Experimentally, Eu (bcc, Im-3m) has a work function of 2.5 eV. PBEsol gives the (10-10) surface of Eu (space group P63/mmc) (9.9 Å film) a vacuum work function of 2.94 eV.
PBEsol predicts that a film, in (001) orientation, of ZrGe₃ (roughly 10 angstroms thick) has a vacuum work function of 4.31 eV.
HSE06 gives Ni₃Fe(100) surface (space group P4/nmm) (7.3 Å thick layer) a vacuum work function of 4.09 eV.
LDA gives Mo₃Ru₂Ni(112̄0) surface (space group P6̄m2) (6.8 Å thick layer) a vacuum work function of 4.19 eV.
r²SCAN+D3(BJ)-ATM gives V₅Al(100) surface (space group Cmmm) (8.6 Å thick layer) a vacuum work function of 5.03 eV.
HSE06 gives NaCl-type plutonium monoantimonide(001) surface (12.3 Å thick layer) a vacuum work function of 4.20 eV.
r2SCAN predicts that VMo₄Ir₅(101) surface (space group P4/mmm) (10.8 Å thick layer) has a vacuum work function of 4.41 eV.
HSE12 gives Sn₃Sb₂As(110) surface (space group I4/mmm) (12.0 Å thick layer) (remark: doubtful) a vacuum work function of 4.67 eV.
HISS+SOC predicts that W₂Ga₂Al₇(010) surface (space group C2/m) (12.2 Å thick layer) has a vacuum work function of 4.03 eV.
PBEsol predicts that CrIrAl₂(110) surface (space group Fm3̄m) (6.4 Å thick layer) has a vacuum work function of 4.85 eV.
r²SCAN+D3(BJ)-ATM predicts that Ti₂TaGe₂(100) surface (space group P4/mbm) (13.5 Å thick layer) has a vacuum work function of 4.22 eV.
LDA gives the (010) surface of Sr2IrGa2 (space group C2/m) (8.7 Å film) a vacuum work function of 2.68 eV.